Simulation summary

[DFT (r2SCAN)] Sc6Au2CO (Fm-3m): net spin moment (with spin-orbit coupling) = 1.38 μB per formula unit